First-principles data

a free-standing (111) film of 10 cation layers cut from polar orthorhombic (Pca21) Hf0.5Zr0.5O2, polar axis c, Hf and Zr in alternate planes, with 1 × (F⁻ added on the positive face and O replaced by F on the negative face) per 45 Å² cell; PBEsol on r2SCAN+rVV10 geometries (remark: not checked against measurements); E_surf (mean of both faces, relative to the crystal and free HF and H2O at 0 K): 0.8 J/m²; ΔE vs. bulk m-phase (P21/c) and free HF and H₂O at 0 K: 170.3 meV per cation; energy of the parent bulk crystal relative to the bulk monoclinic (P21/c) phase: 55.2 meV per cation; reaction energy per pair of surface charges added to the bare film, consuming HF and releasing H₂O (negative = favorable): -3.883 eV; difference in vacuum energy level, positively poled face minus negatively poled face: 0.73 eV
a free-standing (0001) film of 7 cation layers cut from wurtzite (P63mc) GaN, 2×2 cell, with 3 × (OH⁻ added on the positive face and H⁺ added on the negative face) per 35 Å² cell; r2SCAN on r2SCAN+rVV10 geometries (remark: not checked against measurements); E_surf (mean of both faces, relative to the crystal and free H2O at 0 K): 0.2 J/m²; E − E(bulk P63mc wurtzite + free H₂O) at 0 K: 29.6 meV per cation; reaction energy ΔE per +/− charge pair deposited on the surfaces of the adsorbate-free slab, with H₂O as reactant (negative if downhill): -4.584 eV